Simulation summary

1. α-In₂Se₃ bilayer whose upper layer (4-fold side down) shifts laterally from BcCaB to CaAbC over an AcBbA lower layer (4-fold side up), strain: +4% biaxial, stacking order: bottom → top, anions: uppercase: rev-vdW-DF2 (remark: not checked against measurements; sensitive to the choice of valence shells) interlayer binding energy 15.89 meV/Å², peak interlayer shear stress 367 MPa
2. antiparallel bilayer of WSi2N4 sliding from AbBcBbA BaAcAaB to AbBcBbA CbBaBbC stacking, site order: bottom to top, uppercase = anion: optB86b-vdW (remark: not checked against measurements; sensitive to the choice of valence shells) interlayer binding energy (in AbBcBbA BaAcAaB stacking) 29.87 meV/Å², sliding barrier (out of AbBcBbA BaAcAaB stacking) 39.60 meV per unit cell, sliding barrier per area (out of AbBcBbA BaAcAaB stacking) 5.406 meV/Å², sliding barrier (out of AbBcBbA CbBaBbC stacking) 0.62 meV per unit cell, peak interlayer shear stress (out of AbBcBbA BaAcAaB stacking) 1124 MPa
3. PtSe₂ monolayer on a polar CuInP₂Se₆ monolayer, √3×√3/1×1 supercell, twist angle 30°, polar layer strained to match, its polarization pointing toward PtSe₂, which is on its Cu side: optB86b-vdW (remark: not checked against measurements) interlayer binding energy 22.97 meV/Å², interlayer spacing between the facing atomic planes 3.010 Å, electrostatic potential step (vacuum above minus below) 0.057 V
4. single-layer PtS₂ stacked on polar single-layer Ga₂S₃ with the α-In₂Se₃ structure, (1×1)/(1×1) cell, lattice mismatch taken up by the polar layer, its dipole and fourfold-coordinated side facing PtS₂: rev-vdW-DF2 (remark: not checked against measurements) interlayer binding energy 17.90 meV/Å², interlayer spacing between the facing atomic planes 2.950 Å, electrostatic potential step (vacuum above minus below) 1.208 V
5. monolayer MoSe2 on a polar monolayer of α-In2Se3-type In2S3, 2×2 on √3×√3 cells, rotated by 30°, the polar layer strained to fit, the polar layer's dipole away from MoSe2, which lies on its sixfold side: rev-vdW-DF2 (remark: not checked against measurements; rough, as the gap is nearly or fully closed) interlayer binding energy 16.42 meV/Å², interlayer spacing between the facing atomic planes 3.310 Å
6. stack of α-In2Se3-type Ga2Se3 (fourfold side up), α-In2Se3-type Ga2Se3 (fourfold side down) and α-In2Se3-type Ga2Se3 (fourfold side down) (bottom to top) in AcBbA BaAcB AbBcA stacking, site order: bottom to top, uppercase = anion: optB86b-vdW (remark: not checked against measurements; rough, as the gap is nearly or fully closed) interlayer binding energy (per interface) 19.33 meV/Å², electrostatic potential step (vacuum above minus below) -709.4 mV, out-of-plane 2D polarization (positive upward) -6.281 pC/m
7. a bilayer of H-MoSTe (S-Mo-Te from the bottom) on MoSe2 sliding from AbA BaB to AbA CbC stacking, sites lettered from the bottom, anions in capitals, strained to a common lattice: r2SCAN+rVV10 (remark: not checked against measurements) interlayer binding energy (in AbA BaB stacking) 21.67 meV/Å², sliding barrier (out of AbA BaB stacking) 18.74 meV per unit cell, sliding barrier per area (out of AbA BaB stacking) 1.957 meV/Å², sliding barrier (out of AbA CbC stacking) 9.96 meV per unit cell, peak interlayer shear stress (out of AbA BaB stacking) 453 MPa
8. 0°-aligned BN bilayer undergoing interlayer slip from Ab-Bc to Ab-Ca stacking, strain: -1% biaxial, stacking order: bottom → top, anions: uppercase: optB86b-vdW (remark: not checked against measurements; sensitive to the choice of valence shells) interlayer binding energy 24.36 meV/Å², sliding barrier 4.22 meV per unit cell, sliding barrier per area 0.788 meV/Å², peak interlayer shear stress 273 MPa
9. bilayer of WSSe (Se-W-S from the bottom) on MoSSe (S-Mo-Se from the bottom) sliding from AbA BcB to AbA CaC stacking, stacking listed bottom to top, anions in uppercase, layers strained to a common in-plane lattice constant: DFT-LDA (remark: not checked against measurements; the LDA lacks long-range dispersion) interlayer binding energy (in AbA CaC stacking) 12.22 meV/Å²
10. 5-layer stack of WS2 in AbA BaB CbC BaB AbA stacking, site order: bottom to top, uppercase = anion: r2SCAN+rVV10 (remark: not checked against measurements) interlayer binding energy (per interface) 22.52 meV/Å², electrostatic potential step (vacuum above minus below) 0.0 mV, out-of-plane 2D polarization (positive upward) 0.000 pC/m
11. a parallel bilayer of CdI2-type PbCl2 on InSe sliding from AbbA BcA to AbbA CaB stacking, sites lettered from the bottom, anions in capitals, strained to a common lattice: DFT-LDA (remark: not checked against measurements; the LDA lacks long-range dispersion) interlayer binding energy (in AbbA CaB stacking) 8.75 meV/Å²
12. a 4-layer stack of MoS2 in AbA BcB AbA BaB stacking, sites lettered from the bottom, anions in capitals: DFT-LDA (remark: not checked against measurements; the LDA lacks long-range dispersion) interlayer binding energy (per interface) 12.73 meV/Å²
13. a 3-layer stack of InSe in AbbA BccB CbbC stacking, sites lettered from the bottom, anions in capitals: r2SCAN+rVV10 (remark: not checked against measurements) interlayer binding energy (per interface) 14.83 meV/Å², electrostatic potential step (vacuum above minus below) -1.4 mV, out-of-plane 2D polarization (positive upward) -0.012 pC/m
14. a 3-layer stack of MoSe2 in AbA CaC AcA stacking, sites lettered from the bottom, anions in capitals: r2SCAN+rVV10 (remark: not checked against measurements) interlayer binding energy (per interface) 21.76 meV/Å², electrostatic potential step (vacuum above minus below) 49.4 mV, out-of-plane 2D polarization (positive upward) 0.437 pC/m
15. bilayer of H-WSTe (S-W-Te from the bottom) on MoSe2 sliding from AbA BcB to AbA CaC stacking, stacking listed bottom to top, anions in uppercase, layers strained to a common in-plane lattice constant: optB86b-vdW (remark: not checked against measurements; sensitive to the choice of valence shells) interlayer binding energy (in AbA BcB stacking) 25.46 meV/Å², sliding barrier (out of AbA BcB stacking) 20.78 meV per unit cell, sliding barrier per area (out of AbA BcB stacking) 2.181 meV/Å², sliding barrier (out of AbA CaC stacking) 14.06 meV per unit cell, peak interlayer shear stress (out of AbA BcB stacking) 552 MPa
16. bilayer of α-In2Se3-type In2S3 (fourfold side up) on α-In2Se3-type In2S3 (fourfold side down) sliding from AbBcA BaCcB to AbBcA CbAaC stacking, site order: bottom to top, uppercase = anion: DFT-LDA (remark: not checked against measurements; a layer's own planes slip at some shifts, so it may keep its form only by symmetry; the LDA lacks long-range dispersion) interlayer binding energy 10.14 meV/Å²